crystal  symmetry  system  theory  result
Cu2NiPd4  C2/m  -  GGA-PBEsol  volume 13.1 Å³/atom
AgCu<sub>3</sub>Zn<sub>4</sub>  P4/mmm  -  r2SCAN meta-GGA  density of states within about 0.4 eV of the Fermi level 0.242 states/eV per atom
(10-10)-oriented Mn<sub>2</sub>Co<sub>3</sub>Ge surface  P-3m1  3.5 Å slab  r2SCAN meta-GGA  net magnetic moment 2.06 μB/atom
(0 0 1)-oriented KTlCl<sub>4</sub> surface  I4<sub>1</sub>/a  15.1 Å slab  r2SCAN meta-GGA  surface energy 0.11 J/m2
La<sub>3</sub>HfBi<sub>5</sub>  P6<sub>3</sub>/mcm  lead dopant on a bismuth site (Pb<sub>Bi</sub>) (7-fold site), 10% Pb substitution  HSE06 hybrid DFT  density of states within about 0.4 eV of the Fermi level 0.299 states/eV per atom
CaNiN  P42/mmc  Pd substituting for Ni, 12.5% Pd  r2SCAN+rVV10  density of states within about 0.4 eV of the Fermi level 0.464 states/eV per atom
ordered Cd<sub>0.75</sub>Zn<sub>0.25</sub>S  R3m  neutral vacancy on the cadmium sublattice (V<sub>Cd</sub>) (site 1 of 3), 32-site supercell, all Δμ = 0 relative to the elemental phases  MACE-MPA-0 (machine-learned potential)  formation energy 2.86 eV
CsRbAuCl  R3m  -  PET-OMAD-S (machine-learned potential)  formation energy -1.02 eV/atom